transition-state theory on r2SCAN+rVV10 gives the reaction SiH3(NiPr2) → SiH2(NiPr2)* + H* (SiH3(NiPr2) = (diisopropylamino)silane) at a full inhibitor layer of aniline (bound by aniline → C6H6N* + ½ H2; 2.6 per nm²), less one molecule per cell, on clean Mo(110) surface (1.54 nm² cell, gas at 10 Pa) (remark: not checked against measurements; from a constrained structure, not a true saddle; the true top may be higher; with estimated vibrations) an Arrhenius parameter E<sub>a</sub> for the rate constant from the adsorbed state at 250 °C of 0.26 eV, a log10(ν / s⁻¹) of the reaction out of the adsorbed state at 250 °C of 13.1, a log10 k<sub>fwd</sub> (k<sub>fwd</sub> in s⁻¹, adsorbed reactant) at 250 °C of 10.5 and a log10 of the probability of reaction per gas-surface collision at 250 °C of 0.0.